First-principles data

At the transition-state theory on r²SCAN+rVV10 (no better than guessing on published processes) level, the initial uptake of dimethylbis(methylcyclopentadienyl)hafnium with no inhibitor on bare Ru(0001) versus amorphous HfO2 with 6.7 OH per nm² (precursor at 10 Pa) (remark: this method missed its lab check on sticking probabilities; first steps on ideal surfaces, not a film's selectivity; one patch of a glass that a learned potential made; this approach missed its lab check on selectivity; uptake on HfO2 is rough; uptake on Ru(0001) may be too high) shows a lg of the substrate-to-substrate uptake rate ratio, Ru(0001) divided by HfO2, T = 250 °C of 2.5 and a lg of the substrate-to-substrate uptake rate ratio, Ru(0001) divided by HfO2, T = 350 °C of 3.3.